Simulation summary

## orthorhombic Nb₄GeC₂ [No. 63]
r²SCAN results
width of hyperbolic range: 0.00 eV
mean interband ε2 from 800 to 2500 nm: 47